Computed values

optB86b-vdW gives a bilayer of MoSiGeN4 (N-Si-N-Mo-N-Ge-N from the bottom) on MoSi2N4 sliding from AbBcBbA BcCaCcB to AbBcBbA CaAbAaC stacking (bottom-up stacking notation, uppercase anions, strained into a commensurate 1×1 cell) (remark: not checked against measurements) a lattice constant of 2.927 Å, a change in the electrostatic potential step (vacuum above minus below) of -303.5 mV, a switchable 2D polarization (half the magnitude of the change in the vertical dipole per area) of 1.344 pC/m and a peak interlayer shear stress (out of AbBcBbA BcCaCcB stacking) of 494 MPa.
HSE06 ΔSCF on r2SCAN+rVV10 geometries predicts that a Si atom (in a molecule with no bond to the surface; bonded to H and 3 N) of intact adsorbed SiH(NMe2)3 on α-cristobalite SiO2(101) with 2.4 OSiMe3 and 2.4 OH per nm² (coverage 0.61 per nm²) (remark: not checked against measurements; one of several forms of this termination) has a core-level Si 2p3/2 binding-energy shift (relative to Si bonded to H and 3 N in gaseous SiH(NMe2)3) of -0.31 eV.
HSE06 (relaxed in HSE06) gives the N_O defect in a-In-Ga-Zn-O with a cation ratio of In:Ga:Zn = 2:2:1 (in place of an O atom that was bonded to Ga at 1.85 and 1.86 Å and In at 2.25 Å, Fermi level at the bottom of the conduction band, with 1/2 N₂ and 1/2 O₂ as references) (remark: a learned potential made the glass; not checked against measurements, and a related check on crystals missed; one site in one model) a formation energy (charge +1) of 5.22 eV.
binary-encounter-Bethe (BEB) theory on G0W0 levels//ωB97X-D3(BJ) predicts that gaseous AlH(NHtBu) (name: (tert-butylamido)hydridoaluminium) (remark: not checked against measurements) has an electron-impact ionization rate coefficient (Maxwellian electrons, kT = 2 eV) of 8e-16 m³/s, an electron-impact ionization rate coefficient (Maxwellian electrons, kT = 3 eV) of 5.1e-15 m³/s, an electron-impact ionization rate coefficient (Maxwellian electrons, kT = 5 eV) of 2.9e-14 m³/s and an electron-impact ionization rate coefficient (Maxwellian electrons, kT = 10 eV) of 1.4e-13 m³/s.
rev-vdW-DF2 predicts that CH₃OH* decomposition to CH₂OH* and H* on the (211) face of iridium carrying 1.6 acetylacetonate groups per square nanometer (1.82 nm² cell, acac: acetylacetonate) (remark: this method missed its lab check on clean surfaces' barriers; the layer has a lower arrangement that the search missed; the layer rearranges into a higher form than its reference, and a lower one may exist; the search may have missed a lower arrangement of the layer; the clean surface's cell may differ in width) has an energy of the transition state less that on the clean surface, both relative to the gas of 0.02 eV.
ωB97X-D3(BJ) gives the gas-phase formation of Mo(CH₃)₂Cl₂ and Al(CH₃)₂Cl from Mo(CH₃)Cl₃ and Al(CH₃)₃ via ligand exchange a Mo-Cl distance (reacting bond in the first reactant) of 2.23 Å, a Mo-Cl Mayer bond order (reacting bond in the first reactant) of 1.08, a Hirshfeld charge on the Mo in the first reactant of 0.62 e, a Al-C distance (reacting bond in the second reactant) of 1.96 Å, a Al-C Mayer bond order (reacting bond in the second reactant) of 1.05 and a Hirshfeld charge on the Al in the second reactant of 0.59 e.
rev-vdW-DF2 gives subsurface interstitial F under the Mo(111) surface (1.9 F atoms/nm², most stable site up to 2.15 Å deep) (remark: this method missed its lab check on pure metals) an absorption energy (F taken from gaseous HF minus ½ H2, negative if exothermic) of 3.39 eV and an energy relative to F on the surface of 4.93 eV.
HSE06 gives a N dopant on an O site (N_{O}) in zircon (ZrSiO₄) (Q = +3, S = 1, ~C1) (remark: such values missed their lab check; this charge is never the stable one; a lower, rearranged state exists; not corrected for spin contamination) a zero-field splitting D (spin-spin part only) of 45480 MHz and a size of the zero-field splitting E (spin-spin part only) of 262 MHz.
LAK on r2SCAN geometries predicts that an O atom (bonded to 2 Ga and 1 Zn; 2.67 Å from the defect) at an O vacancy holding two H (charge 0; as two H on metals; the missing O was bonded to 2 Ga and 1 Zn; nearest metals Ga at 1.7 Å, Ga at 2.9 Å, Ga at 3.1 Å, Zn at 3.6 Å and Ga at 3.7 Å) in amorphous Ga-Zn oxide (Ga:Zn = 1:1) (remark: such values missed their lab check; a learned potential made the glass; includes a lasting rearrangement of the glass) has a quadrupole coupling C_Q of ¹⁷O of 5.07 MHz.
ωB97M-V/SMD//B3LYP-D4 gives the aqueous cleavage of the Ge-H bond of GeH2(GeH3)-H (a cluster model of germanium) by F⁻ with NH4⁺ (3 further explicit waters, etchant at 1 mol/L, its parts already together, direct path with no adduct) (remark: this method missed its lab check; the change with temperature is unreliable; ωB97M-V's barriers for Ge and SiGe are far above those from measured etch rates) a Gibbs energy barrier at 80 °C (largest rise from the reactants or any minimum reached first) of 155.1 kJ/mol and a log10 of the Eyring rate per bond in s⁻¹ (80 °C, 1 mol/L of preassociated etchant) of -10.1.
r2SCAN+rVV10//rev-vdW-DF2 predicts that the SiHCl₂–H bond-breaking step SiH₂Cl₂* → SiHCl₂* + H* on Si-terminated CoSi₂(111) with 1.8 PF₃ nm⁻² preadsorbed (1.12 nm² surface supercell) (remark: the same calculation in rev-vdW-DF2 missed its lab check on clean surfaces' barriers; the clean surface's value is doubtful) has an energy of the transition state less that on the clean surface, both relative to the gas of 0.17 eV.
RPBE//rev-vdW-DF2 gives the reaction Hf(MeCp)* + H* → Hf* + MeCpH* on Si-terminated HfSi(210) (axes b < c < a) (MeCpH: 1-methylcyclopentadiene) (remark: only an estimate, as no saddle converged) an activation barrier from the separately adsorbed reactants of 2.62 eV.
PBEsol gives a Se substitutional (Se_{Si}) in elemental silicon (electrically neutral) (remark: rough, as its electronic state depends on the k-points; the force constants are rough; sensitive to a small gap between the defect's levels) a stretching force constant between Se and Si (the 4 nearest Si) of 2.3 eV/Å².
r2SCAN+rVV10 gives the reaction H2(g) + Cl* → H* + HCl(g) (exchange with a surface group; the molecule's H atom bonds to the surface group's Cl atom, and the rest of the molecule stays on the surface) at a surface Ga atom on GaSb (110) surface, otherwise clean (neighbouring Sb atom carrying H, lateral cell area 1.58 nm²) (remark: not checked against measurements) an adsorption energy before reaction (negative if bound) of -0.09 eV, a reaction energy (from the separated reactants to the separated products) of 1.16 eV, a reaction energy (from the separated reactants to the adsorbed products, before desorption) of 0.64 eV and a desorption energy of the gaseous product of 0.52 eV.
HSE06//r2SCAN+rVV10 gives a rearranged, initially bare monoclinic ZrO₂(001) surface at an adsorbed HCl coverage of 0.9 nm⁻² (surface unit cell of 1.07 nm²) a highest occupied level of the slab's upper half (relative to vacuum) of -8.52 eV and a lowest unoccupied level of the slab's upper half (relative to vacuum) of -2.86 eV.
r2SCAN+rVV10 gives a single W adatom on Cu(100) with Ni in a quarter of its top layer (remark: functionals disagree on its spin; the added element's arrangement is assumed) a distance to the nearest Cu atom (at the easiest hop's saddle) of 2.38 Å, a height above the clean surface's outermost atom (at the easiest hop's saddle) of 1.83 Å, a Bader charge (at the easiest hop's saddle) of 0.26 e and a magnitude of its Hirshfeld spin moment (at the easiest hop's saddle) of 3.75 μB.